Calculated properties

1. the reaction NH2* + O* → NH* + OH* on Al-terminated θ-CuAl2(001): optB88-vdW//rev-vdW-DF2 (remark: the same calculation in rev-vdW-DF2 missed its lab check; the saddle has no imaginary mode on a rigid slab) activation barrier from the separately adsorbed reactants 1.27 eV
2. gaseous Zr(MeCp)2Me(OMe): PBE0-D3(BJ) shortest Zr-C distance (centre to ligand) 2.281 Å, longest Zr-C distance (centre to ligand) 2.570 Å, Zr-O distance (centre to ligand) 1.939 Å, intrinsic atomic orbital charge on the central Zr 1.34 e, Bader charge on the central Zr 2.21 e